{"compound": "tetragonal Cd4Te2SeS", "space_group": "I-42m", "system": "point defect In_Cd, under the most favorable growth conditions for the defect", "method": "r²SCAN+rVV10 with HSE06 band edges", "ΔHf (EF = E_VBM + Eg/2) [eV]": -0.25}